DFT results

monoclinic CrMnGd2O6 in P21/c; r2SCAN+U; density: 7.54 g cm⁻³
triclinic CaBiO5P in P-1; r2SCAN+rVV10; reaction energy for O2 evolution: 4.72 eV per molecule; first-step weight loss due to O2 release: 2.1 %
triclinic WYBa3As5 in P-1; HSE06; average volume per atom: 31 Å^3/atom
hexagonal Al3Ni2Th in P6/mmm, (11-21) face, spin-unpolarized; r2SCAN; E_vac − EF: 4.0 eV
trigonal MoCoF7 in P-3; r2SCAN+U+rVV10; density: 4.10 g cm⁻³; energy relative to competing phases: 12 meV per atom
orthorhombic SnPbCa2Sr4O2 in Cmmm; r2SCAN+rVV10; average volume per atom: 25 Å^3/atom
hexagonal Rh5As2 in P63/mmc; r2SCAN+rVV10; ΔHf: -0.2 eV atom⁻¹
rhombohedral Os4Ru5Ti7Sb4 in R3m; r2SCAN; density: 10.71 g cm⁻³; energy relative to competing phases: 25 meV per atom; E_coh per atom: 6.00 eV atom⁻¹